Mg3HfZr5 [Cm, no. 8] by PBEsol => DOS near EF (about ±0.4 eV) 0.862 states/eV per atom, G_VRH 39.68 GPa, Young's modulus (Voigt–Reuss–Hill average) 100.6 GPa, maximum zone-centre vibrational frequency of the computational cell 241.9 cm^-1, formation energy referenced to the R-3m phases of MgZr2 and MgHf2 0.969 meV/atom, Hill-averaged Poisson ratio 0.268
Co3RuAl2 [P4mm, no. 99] by HSE06 => DOS near EF (about ±0.4 eV) 0.389 states/eV per atom, spin polarization near the Fermi level -35.33 %, maximum spin magnetic moment on a single atom 2.120 Bohr magnetons
HfRu2In [Immm, no. 71] by optB88-vdW => DOS near EF (about ±0.4 eV) 0.948 states/eV per atom
Sc2PdZn [Immm, no. 71] by r2SCAN+SOC => DOS near EF (about ±0.4 eV) 0.629 states/eV per atom
Ta8MnMo [P-1, no. 2] by r2SCAN => DOS near EF (about ±0.4 eV) 0.860 states/eV per atom, maximum zone-centre vibrational frequency of the computational cell 247.6 cm^-1, formation energy referenced to the I4/m phases of Ta4Mo and Ta4Mn 7.897 meV/atom
tin [Cmcm, no. 63] by vdW-DF3-opt2 => DOS near EF (about ±0.4 eV) 0.109 states/eV per atom
Y6Ge3Se2S [C2/m, no. 12], +1.5% isotropic strain within the (001) plane by LDA => DOS near EF (about ±0.4 eV) 0.279 states/eV per atom, E(ε) − E(0) 3.761 meV/atom, average of the two in-plane principal stresses (tension taken as positive) 1.871 GPa
NbMo5W2 [P-4m2, no. 115] by PBEsol => DOS near EF (about ±0.4 eV) 0.658 states/eV per atom, G_VRH 102.4 GPa, Young's modulus (Voigt–Reuss–Hill average) 273.0 GPa, maximum zone-centre vibrational frequency of the computational cell 305.8 cm^-1, Hill-averaged Poisson ratio 0.333, longitudinal acoustic velocity (polycrystalline average) 5.781 km s⁻¹
Fe3Sn [Immm, no. 71] by PBEsol => DOS near EF (about ±0.4 eV) 0.899 states/eV per atom, spin polarization near the Fermi level -35.07 %, maximum spin magnetic moment on a single atom 2.599 Bohr magnetons [lab value: Fe3Sn (D0_19, P63/mmc): ordered moment = 2.27 μB (for Fe, 77 K)]
Y2Co3Ge [R-3m, no. 166] by HSE12 => DOS near EF (about ±0.4 eV) 0.446 states/eV per atom, maximum zone-centre vibrational frequency of the computational cell 307.5 cm^-1
YCoGe [P4/nmm, no. 129] by r2SCAN => DOS near EF (about ±0.4 eV) 0.779 states/eV per atom, maximum zone-centre vibrational frequency of the computational cell 252.2 cm^-1
Tm2In [P63/mmc, no. 194] by LDA => DOS near EF (about ±0.4 eV) 6.618 states/eV per atom, spin polarization near the Fermi level -86.66 %, maximum spin magnetic moment on a single atom 1.300 Bohr magnetons
Ba2Zn2Al [C2/m, no. 12] by HSE06 => DOS near EF (about ±0.4 eV) 0.550 states/eV per atom
V4WAl [P4/mmm, no. 123] by HSE06 => DOS near EF (about ±0.4 eV) 0.610 states/eV per atom
Zr2HfNbSe8 [C2/m, no. 12] by MS-B86bl => DOS near EF (about ±0.4 eV) 0.335 states/eV per atom
PdNi [R-3m, no. 166] by optB88-vdW => DOS near EF (about ±0.4 eV) 1.496 states/eV per atom, spin polarization near the Fermi level -62.43 %, maximum spin magnetic moment on a single atom 0.819 Bohr magnetons
Ca3YLu2Rh6 [Cmmm] by r2SCAN+rVV10 => DOS near EF (about ±0.4 eV) 0.356 states/eV per atom
ZrTi4NbN6 [P3m1] by optB88-vdW => DOS near EF (about ±0.4 eV) 0.440 states/eV per atom
Fe2Al3 [P-3m1, no. 164] by LDA => DOS near EF (about ±0.4 eV) 0.919 states/eV per atom, maximum spin magnetic moment on a single atom 1.237 Bohr magnetons
HfTa2Pt2S10 [C2/m], +1.5% biaxial strain in the (100) plane, other dimensions held by r2SCAN+D3(BJ) => DOS near EF (about ±0.4 eV) 0.314 states/eV per atom, E(ε) − E(0) 5.104 meV/atom, average of the two in-plane principal stresses (tension taken as positive) 2.570 GPa
ScHfTi2Sb2 [I4mm, no. 107] by optB88-vdW => DOS near EF (about ±0.4 eV) 0.902 states/eV per atom
MoWTi2Si2Ge6 [C2, no. 5] by rev-vdW-DF2 => DOS near EF (about ±0.4 eV) 0.461 states/eV per atom
In3N2 [C2/m, no. 12] by LDA => DOS near EF (about ±0.4 eV) 0.134 states/eV per atom
TiGe [Cmcm] by HSE06 => DOS near EF (about ±0.4 eV) 0.379 states/eV per atom
Al2Ga2N3As [Cm, no. 8] by r2SCAN => DOS near EF (about ±0.4 eV) 0.036 states/eV per atom, maximum zone-centre vibrational frequency of the computational cell 620.4 cm^-1, formation energy referenced to the Cm phases of Ga4N3As and Al4N3As -29.41 meV/atom
Ba2Pt [R-3m, no. 166] by r2SCAN => DOS near EF (about ±0.4 eV) 0.617 states/eV per atom
SrMg2In3Pd2 [Cm, no. 8] by PBEsol => DOS near EF (about ±0.4 eV) 0.435 states/eV per atom, G_VRH 21.53 GPa, Young's modulus (Voigt–Reuss–Hill average) 57.66 GPa, maximum zone-centre vibrational frequency of the computational cell 328.8 cm^-1, formation energy referenced to the Immm phases of SrMg5Pd2 and SrIn5Pd2 -65.35 meV/atom, Hill-averaged Poisson ratio 0.339
SrZn5 [P6/mmm, no. 191] by HSE06 => DOS near EF (about ±0.4 eV) 0.325 states/eV per atom
gallium antimonide [Pa-3, no. 205] by HSE06 => DOS near EF (about ±0.4 eV) 0.066 states/eV per atom
Pt3CdAg [P2/m, no. 10] by PBEsol => DOS near EF (about ±0.4 eV) 0.586 states/eV per atom, G_VRH 61.93 GPa, Young's modulus (Voigt–Reuss–Hill average) 168.8 GPa, maximum zone-centre vibrational frequency of the computational cell 206.8 cm^-1, formation energy referenced to the R-3m phases of Pt3Ag2 and Pt3Cd2 -40.86 meV/atom, Hill-averaged Poisson ratio 0.363
NbIn3 [Fmmm, no. 69] by r2SCAN => DOS near EF (about ±0.4 eV) 0.220 states/eV per atom, maximum zone-centre vibrational frequency of the computational cell 190.3 cm^-1
Sr2MgCd3In2Sn2 [C2] by vdW-DF-cx => DOS near EF (about ±0.4 eV) 0.256 states/eV per atom